Computed values

| formula | symmetry | functional | remark | formation energy from the elements [eV per atom] | expt. |
|---|---|---|---|---|---|
| ordered Zr₀.₅Ti₀.₅O₂ | P2₁/m, monoclinic | DFT (PBE) | doubtful: it includes the strain energy of another functional's geometry | -3.17 | ZrTiO4 (Pbcn): formation enthalpy = -2024.1 kJ/mol (298 K) |